Calculations on As-site Si (site 2 of 6) in In7PAs6 (P1) (1 in every 12 substituted) with hybrid DFT (HSE06) (remark: doubtful: it includes the strain energy of another functional's geometry) yield a substitution energy of 1.79 eV.

With PET-OMat-S (machine-learned potential), we obtain for Pt-site Mn in Cu3Au-type Pt3V (1 in every 24 substituted) a substitution energy of -0.34 eV.

Calculations on Se-site As (site 1 of 4) in Sc2GeSe4 (R3m) (1 in every 16 substituted) with rVV10 yield a substitution energy of 1.15 eV.

Calculations on Ba substituting for La in La2ScIr4Ga3 (C222) (1 in 6) with hybrid DFT (HSE06) yield a substitution energy of 1.52 eV.

Calculations on Te-site Sb (site 5 of 5) in Sn4Ge2STe5 (P3m1) (1 in every 20 substituted) with PET-OMAD-S (machine-learned potential) yield a substitution energy of 0.61 eV.

With r2SCAN+SOC, we obtain for Ag substituting for In (4-fold site) in MgLa2Zn4In3 (C222) (1 in 9) a substitution energy of 0.94 eV.

Calculations on Te-site Se (next to 1 Be) in Cd4BeTe5 (Cm) (1 in every 15 substituted) with MACE-MPA-0 (machine-learned potential) yield a substitution energy of -0.33 eV.

Calculations on Ir substituting for Ga in rock-salt GaN (Fm-3m) (1 in 27) with DFT-LDA (remark: doubtful: it includes the strain energy of another functional's geometry) yield a substitution energy of 2.16 eV.

Calculations on Ta substituting for Mg in bridgmanite (MgSiO3) (Pnma) (1 in 8) with DFT-LDA (remark: doubtful: it includes the strain energy of another functional's geometry) yield a substitution energy of 8.19 eV.

With HSE06+D3(BJ), we obtain for Ga-site Mo in gallium(II) sulfide (R-3m) (1 in every 14 substituted) (remark: doubtful: it includes the strain energy of another functional's geometry) a substitution energy of 3.14 eV.

Calculations on Mg-site Al in Mg6SiO8 (Fm-3m) (1 in every 12 substituted) with hybrid DFT (HSE06) yield a substitution energy of 3.55 eV.

With r2SCAN+rVV10, we obtain for Al-site Zn (site 1 of 5) in Al7AuSr2 (P4mm) (1 in every 28 substituted) a substitution energy of 0.04 eV.

Calculations on F-site O (site 3 of 3) in Ge2SnF8 (C2/m) (1 in every 24 substituted) with DFT-LDA (remark: doubtful: it includes the strain energy of another functional's geometry) yield a substitution energy of 2.32 eV.

With MS-PBEl, we obtain for Al-site Au in B2 cobalt aluminide (1 in every 16 substituted) (remark: doubtful: it includes the strain energy of another functional's geometry) a substitution energy of 2.31 eV.

Calculations on P-site C (next to 1 Ga and 3 In) in Ga2InP3 (Pmn21) (1 in every 12 substituted) with hybrid DFT (HSE06) (remark: doubtful: it includes the strain energy of another functional's geometry) yield a substitution energy of 3.37 eV.

With r2SCAN+D4, we obtain for Ca substituting for Mg in SrMg2H6 (P-31m) (1 in 6) (remark: doubtful: it includes the strain energy of another functional's geometry) a substitution energy of -0.21 eV.

With PET-OMat-S (machine-learned potential), we obtain for N-site As in nickel carbodiimide (Cmcm) (1 in every 16 substituted) a substitution energy of 2.70 eV.

With DFT (r2SCAN), we obtain for Ca-site Zr in calcium fluoride (Fm-3m) (1 in every 8 substituted) a substitution energy of 4.06 eV.

Calculations on Al substituting for Ge in PtNi3GeSi3 (R3) (1 in 4) with SevenNet-l3i5 (machine-learned potential) (remark: doubtful: it relaxed to a cell whose proportions differ from the given one's by over 8%) yield a substitution energy of -1.23 eV.

Calculations on Nb-site Sb in Nb3S4 (P63/m) (1 in every 12 substituted) with r2SCAN+SOC (remark: doubtful: it includes the strain energy of another functional's geometry) yield a substitution energy of 4.32 eV.

With DFT-LDA, we obtain for Ga substituting for Ge in wurtzite-stannite Cu2CdGeS4 (Pmn21) (1 in 4) (remark: doubtful: it includes the strain energy of another functional's geometry) a substitution energy of -0.64 eV.

Calculations on Se-site Cl (site 3 of 3) in Sb4Se3 (C2/m) (1 in every 18 substituted) with PET-OMAD-S (machine-learned potential) (remark: doubtful: it includes the strain energy of another functional's geometry) yield a substitution energy of -0.16 eV.

With r2SCAN+D4, we obtain for Zn-site Ag (12-fold site) in Zn6BaSi2 (P4/mmm) (1 in every 24 substituted) a substitution energy of -0.38 eV.

Calculations on P-site Sb in copper selenophosphate (I-42m) (1 in every 5 substituted) with r2SCAN+D3(BJ) yield a substitution energy of -0.03 eV.

With MACE-MPA-0 (machine-learned potential), we obtain for Fe-site Al (site 3 of 3) in NiPt2Fe2Mn (P4/mmm) (1 in every 16 substituted) (remark: not the ground state) a substitution energy of -1.68 eV.

Calculations on Sr-site Ba in double perovskite strontium aluminum tantalate (1 in every 8 substituted) with DFT (PBEsol) yield a substitution energy of 0.30 eV.

With DFT (r2SCAN), we obtain for Cu-site Zn (site 3 of 3) in Cu6Pd (R-3m) (1 in every 24 substituted) a substitution energy of -0.43 eV.

With hybrid DFT (HSE06), we obtain for S-site P (site 2 of 3) in Zn4Cd3S3Te4 (R3m) (1 in every 9 substituted) (remark: doubtful: it includes the strain energy of another functional's geometry) a substitution energy of 2.11 eV.

With DFT (r2SCAN), we obtain for In substituting for Al in Ga3AlSb4 (C2221) (1 in 4) a substitution energy of 0.14 eV.

Calculations on Nb-site Cd (5-fold site) in tetragonal Nb4N3 (1 in every 20 substituted) with DFT (PBEsol) yield a substitution energy of 3.46 eV.

With r2SCAN+SOC, we obtain for N-site C (site 4 of 4) in ordered Hf0.125Zr0.875N (C2/m) (1 in every 24 substituted) (remark: doubtful: it includes the strain energy of another functional's geometry) a substitution energy of 1.19 eV.

Calculations on Cs substituting for Ba in BaAgBi (P63/mmc) (1 in 8) with hybrid DFT (HSE06) (remark: doubtful: it includes the strain energy of another functional's geometry) yield a substitution energy of 2.02 eV.